Simulation summary

DFT-HSE06 gives MoNiAl2 in Fm-3m (+3% biaxial strain in the (001) plane) (remark: doubtful) an elastic strain energy of 20.08 meV atom⁻¹.
DFT-r2SCAN predicts that Na2PbBr4 in Cmmm has a ΔEf of -1.6 eV per atom.
DFT-PBEsol gives RbLaSe2 in R-3m a hole effective mass mh* harmonically averaged over directions of 0.601 m₀.
DFT-PBEsol predicts that Y4Te3S4 in C2/m has an average volume per atom of 27 Å3/atom.
DFT-PBEsol gives ordered VTa0.5Nb0.5N2 in P3m1 a ΔEf of -1.0 eV per atom.
Measurements on unstrained In3Te4 (hR7, R-3m) find a = 4.27, c = 40.9 Å. rVV10 gives In3Te4 in R-3m (+1% biaxial strain in the (0001) plane) a unit-cell parameter a of 4.429 Å, a c-axis length of 40.31 Å, a ρ_calc of 6.218 g/cm³, a mean NN distance of 3.021 Å, a shortest bond length from Te to its first coordination sphere of 2.953 Å and a longest center-to-vertex distance in the Te coordination polyhedron of 3.287 Å.
DFT-HSE06 predicts that Sr2IrH5 in I4mm (+1.2% uniaxial strain along [001]) has a frequency of the lowest Γ-point optical mode (negative values denote imaginary frequencies) of 111.4 cm-1.
DFT-PBEsol gives aluminum monoxycarbide in I-42d a CBM effective mass of 0.36 m₀.
DFT-r2SCAN predicts that Ag2HgSnS3Se in Cm (+1% uniaxial strain along [010]) has an average volume per atom of 26 Å3/atom.
mTASK gives Zn2CoSn in P63/mmc a N(E) within ~0.2 eV of EF of 0.313 states/eV per atom.
EAM (force field) gives TaCu2 in I4/mmm an incompressibility of 118 GPa.
DFT-PBEsol predicts that lead bismuth oxybromide in I4mm has an average volume per atom of 20 Å3/atom.
DFT-r2SCAN predicts that NiCu2Al in P4/mmm has a N(E) within ~0.2 eV of EF of 0.445 states/eV per atom, an average electron speed at the Fermi level of 5.809 10⁵ m/s, an unscreened plasma energy averaged over polarisation directions of 6.533 eV, an in-plane Drude plasma frequency of 6.983 eV, a Drude plasma frequency for light polarized along c of 5.526 eV and a direction-averaged ρλ of 7.748 10⁻¹⁶ Ω m².
DFT-r2SCAN predicts that Nb2Pd in Fmmm (+1% biaxial strain in the (100) plane) (remark: without LO-TO splitting) has an ω_max(Γ) of 220 cm-1.
TM gives MgRh2B2 in I4/mmm (on the lattice of MgCo2B2) a calculated VBM–CBM gap of 0.0 eV.
DFT-r2SCAN predicts that Ge4SiC3 in P3m1 (remark: without LO-TO splitting) has an ω_max(Γ) of 976 cm-1.